Calculated properties

With r²SCAN+rVV10, we obtain for the band of the Si-O stretch of OH bonded to Si (mixed with the motion of the slab's own bonds; bend of OH bonded to Si; the higher in wavenumber of 2 such; 2 modes per cell) at the reacting site after the step O-MoCl4* + N2H4 → O-MoCl3(NHNH2)* + HCl (earlier: MoCl5 binds at O-H and loses Cl as HCl) on α-cristobalite SiO2(101) with 4.9 single silanols per nm² (1.6 nm² cell) (remark: such values missed their lab check in r2SCAN+rVV10; the product may have lower forms) a harmonic wavenumber of the band's lowest mode of 982 cm-1 and a harmonic wavenumber of the band's highest mode of 994 cm-1.